Calculations on the aqueous conversion of [Zn(C3H2O4)2(H2O)]²⁻ (trigonal bipyramidal, singlet, ligand bound by 4 carboxyl O) to [Zn(C3H2O4)2]²⁻ (tetrahedral, singlet, ligand bound by 4 carboxyl O) (balanced by liquid water; ligand, in any protonation state: malonate) with PBE0-D3(BJ)/SMD//B3LYP-D4 with no outer waters (remark: not checked against measurements) yield a ΔG⦵ at 25 °C of -6.7 kJ/mol.